DFT results

Ti2Ga3 [#83]
functional: BEEF-vdW
calculated band gap: 0.00 eV

Pd2Ag7 [#162]
functional: HSE06
calculated band gap: 0.00 eV

Mg2La3Pt2AuIn [#38]
functional: HISS
calculated band gap: 0.00 eV

In5GaSb6 [#5], (100) surface plane, 13.7 Å slab
functional: HISS+SOC
calculated band gap: 1.03 eV

MgHgZnCdS4 [#6]
functional: r²SCAN
calculated band gap: 1.29 eV

BaSnBi2, (001) film, ~9 Å thick, indexed on the ordered crystal's axes, outermost Bi replaced by P
functional: rMS-RPBEl
calculated band gap: 0.00 eV

bismuth indate [#33], (010) surface plane, 5.6 Å slab
functional: HSE06
calculated band gap: 3.88 eV

In3Te2, (11-20) film, thickness: approx. 9 Å
functional: PBEsol
calculated band gap: 0.00 eV

YAg8 [I4/mmm]
functional: LDA
calculated band gap: 0.00 eV

niobium [#194], (10-10) surface plane, 9.4 Å slab
functional: HSE06
calculated band gap: 0.00 eV
measured: bulk Nb (Im-3m): band gap = 0 eV (a metal, no gap)

Sr4Mg5La [P4/mmm], (101) surface, 12.0 Å film
functional: HSE06
calculated band gap: 0.00 eV

SnBiSe3 [P21/m], (010) surface, 8.1 Å film
functional: r2SCAN+SOC
calculated band gap: 1.03 eV

Y2ZnSn [#11], (010) surface plane, 8.4 Å slab
functional: LDA
calculated band gap: 0.00 eV

LaNiGe [#194]
functional: HSE06
calculated band gap: 0.00 eV

Ti3In [#225], (110) surface plane, 9.3 Å slab
functional: PBEsol+DMFT
calculated band gap: 0.00 eV

cerium fluorosulfide [#129], (001) surface plane, 13.8 Å slab
functional: HSE06
remark: doubtful: the cells may be in different spin or electronic states, so their differences needn't come from the stated change
calculated band gap: 1.64 eV
measured: bulk CeSF (tetragonal, PbFCl type, P4/nmm): optical gap = 2.3 eV (diffuse reflectance)

Ir3RhIn4 [#139], (100) surface plane, 9.1 Å slab
functional: HSE06
calculated band gap: 0.00 eV

Sc3O [#167], (10-10) surface plane, 4.8 Å slab
functional: HSE06
calculated band gap: 0.00 eV

IrRh3 [#221], (111) surface plane, 6.6 Å slab
functional: r²SCAN
calculated band gap: 0.00 eV

ordered Sc0.5In0.5N [#26], (010) surface plane, 6.1 Å slab
functional: HSE06
calculated band gap: 2.23 eV

RuRh2 [P-3m1], (11-20) surface, 6.7 Å film
functional: optB86b-vdW
calculated band gap: 0.00 eV

ordered Mo0.75W0.25Au2 [#44]
functional: PBEsol
calculated band gap: 0.00 eV

Ti5In [Amm2], (010) surface, 7.3 Å film
functional: r²SCAN
calculated band gap: 0.00 eV

Cu4InSn2Bi [#25]
functional: HSE06
calculated band gap: 0.00 eV

GdTi2Ir2 [#69]
functional: PBEsol+DMFT
remark: 4f levels left out
calculated band gap: 0.00 eV

Mg3SiO [Imma]
functional: HSE06
remark: doubtful
calculated band gap: 0.24 eV

In2Ga2Se3Te [#6]
functional: HISS
calculated band gap: 1.36 eV

Sb2OSSe [#12], sheet, 2L
functional: HISS+SOC
calculated band gap: 2.34 eV

BeCdSe2 [#33]
functional: HSE12s
calculated band gap: 2.91 eV

Ir5Pt [#65], (010) surface plane, 11.6 Å slab
functional: HSE06
calculated band gap: 0.00 eV

MnNiZn3Cd3 [#38]
functional: PBEsol
calculated band gap: 0.00 eV

Hf2NiC [#63], (110) surface plane, 9.8 Å slab
functional: PBEsol
calculated band gap: 0.00 eV